With optPBE-vdW, we obtain for the (110) surface of TiTa2Te4 (C2/m) (6.9 Å film) a net spin moment of 0.16 μB per atom.
With DFT-r2SCAN, we obtain for the (111) surface of Ni8N (Fm-3m) (16.4 Å film) a net spin moment of 0.48 μB per atom.
Calculations on the (1 0 0) face of Mn₂PuSi₂ (No. 139) (d_slab = 7.6 Å) with DFT-PBEsol yield a net spin moment of 1.84 μB per atom.
With SOGGA, we obtain for the (0 1 0) face of Fe₅Ni₃PdPt (No. 38) (d_slab = 5.4 Å) a net spin moment of 1.76 μB per atom.
With DFT-HSE06, we obtain for a 2D form of C₂MnO₆ (No. 148) (4-layer) a net spin moment of 0.33 μB per atom.
Calculations on BaGdO3 (R-3c) with HSE12s yield a net spin moment of 1.20 μB per atom.
Calculations on CoNi₃Pt₃ (No. 44) with DFT-PBEsol yield a net spin moment of 0.71 μB per atom.
With HLE17, we obtain for InCrO3 (Pnma) (remark: not the ground state) a net spin moment of 0.60 μB per atom.